With DFT-r2SCAN, we obtain for Hf2AuZn6 (space group P-3m1) a Hf 5d partial density of states at the Fermi level per eV per Hf atom of 1.45, an Au 5d partial density of states at the Fermi level per eV per Au atom of 0.18 and a Zn 3d partial density of states at the Fermi level per eV per Zn atom of 0.014.

With DFT-r2SCAN, we obtain for the Y-Ni-Ir compound Y₂Ni₁₅Ir₂ (space group R-3m) an Y 4d partial density of states at the Fermi level per eV per Y atom of 0.29, a Ni 3d partial density of states at the Fermi level per eV per Ni atom of 0.90 and an Ir 5d partial density of states at the Fermi level per eV per Ir atom of 0.97.

Calculations on the Sc-Ag-In compound Sc₁₂AgIn₃ (space group P4/mmm) with DFT-r2SCAN yield a Sc 3d partial density of states at the Fermi level per eV per Sc atom of 0.90, an Ag 4d partial density of states at the Fermi level per eV per Ag atom of 0.079, an In 5s partial density of states at the Fermi level per eV per In atom of 0.006 and an In 5p partial density of states at the Fermi level per eV per In atom of 0.17.

Calculations on the La-Rh-Pd-In compound La₂Rh₃PdIn₂ (space group P3m1) with DFT-r2SCAN yield a La 5d partial density of states at the Fermi level per eV per La atom of 0.68, a La 4f partial density of states at the Fermi level per eV per La atom of 0.044, a Rh 4d partial density of states at the Fermi level per eV per Rh atom of 0.42, a Pd 4d partial density of states at the Fermi level per eV per Pd atom of 0.13, an In 5s partial density of states at the Fermi level per eV per In atom of 0.052 and an In 5p partial density of states at the Fermi level per eV per In atom of 0.44.

Calculations on the calcium zinc germanide Ca₅Zn₄Ge (space group P4/mmm) with DFT-r2SCAN yield a Ca 3d partial density of states at the Fermi level per eV per Ca atom of 0.55, a Zn 3d partial density of states at the Fermi level per eV per Zn atom of 0.006, a Ge 4s partial density of states at the Fermi level per eV per Ge atom of 0.031 and a Ge 4p partial density of states at the Fermi level per eV per Ge atom of 0.53.

Calculations on Re₂OBr₈ (space group P-1) with r2SCAN+rVV10 yield a Re 5d partial density of states at the Fermi level per eV per Re atom of 0.50, an O 2p partial density of states at the Fermi level per eV per O atom of 0.032 and a Br 4p partial density of states at the Fermi level per eV per Br atom of 0.14.

Calculations on the Mg-Pt-Cu compound MgPt₆Cu (space group Fm-3m) with DFT-r2SCAN yield a Pt 5d partial density of states at the Fermi level per eV per Pt atom of 0.84 and a Cu 3d partial density of states at the Fermi level per eV per Cu atom of 0.23.

Calculations on the Sc-Ni-Ru compound Sc₂Ni₃Ru (space group R-3m) with DFT-r2SCAN yield a Sc 3d partial density of states at the Fermi level per eV per Sc atom of 0.54, a Ni 3d partial density of states at the Fermi level per eV per Ni atom of 0.80 and a Ru 4d partial density of states at the Fermi level per eV per Ru atom of 0.97.

Calculations on the Ti-Co-Rh compound Ti₅Co₄Rh (space group P4/mmm) with DFT-r2SCAN yield a Ti 3d partial density of states at the Fermi level per eV per Ti atom of 0.78, a Co 3d partial density of states at the Fermi level per eV per Co atom of 0.19 and a Rh 4d partial density of states at the Fermi level per eV per Rh atom of 0.42.

With DFT-r2SCAN, we obtain for the zirconium manganese phosphide Zr₃Mn₆P₅ (space group Pmmn) a Zr 4d partial density of states at the Fermi level per eV per Zr atom of 0.60, a Mn 3d partial density of states at the Fermi level per eV per Mn atom of 0.68 and a P 3p partial density of states at the Fermi level per eV per P atom of 0.11.

With r2SCAN+rVV10, we obtain for the neptunium telluride NpTe (space group Pm-3m) a Np 6d partial density of states at the Fermi level per eV per Np atom of 0.30, a Np 5f partial density of states at the Fermi level per eV per Np atom of 0.29, a Te 5s partial density of states at the Fermi level per eV per Te atom of 0.002 and a Te 5p partial density of states at the Fermi level per eV per Te atom of 0.034.

Calculations on the Sr-Pd-Ag compound Sr₃Pd₂Ag₄ (space group C2/m) with DFT-r2SCAN yield a Sr 4d partial density of states at the Fermi level per eV per Sr atom of 0.37, a Pd 4d partial density of states at the Fermi level per eV per Pd atom of 0.14 and an Ag 4d partial density of states at the Fermi level per eV per Ag atom of 0.032.

Calculations on HfTiPd2 (space group P4/mmm) with DFT-r2SCAN yield a Hf 5d partial density of states at the Fermi level per eV per Hf atom of 0.73, a Ti 3d partial density of states at the Fermi level per eV per Ti atom of 1.12 and a Pd 4d partial density of states at the Fermi level per eV per Pd atom of 0.24.

With DFT-r2SCAN, we obtain for the Zr-Ir-Al compound Zr₄IrAl (space group I422) a Zr 4d partial density of states at the Fermi level per eV per Zr atom of 0.89, an Ir 5d partial density of states at the Fermi level per eV per Ir atom of 0.36 and an Al 3p partial density of states at the Fermi level per eV per Al atom of 0.24.

Calculations on Hf₃Ge₂P (space group Immm) with DFT-r2SCAN yield a Hf 5d partial density of states at the Fermi level per eV per Hf atom of 0.45, a Ge 4s partial density of states at the Fermi level per eV per Ge atom of 0.008, a Ge 4p partial density of states at the Fermi level per eV per Ge atom of 0.20 and a P 3p partial density of states at the Fermi level per eV per P atom of 0.093.

With DFT-r2SCAN, we obtain for the Ba-Ca compound Ba₄Ca₅ (space group I4/mmm) a Ba 5d partial density of states at the Fermi level per eV per Ba atom of 1.26 and a Ca 3d partial density of states at the Fermi level per eV per Ca atom of 0.61.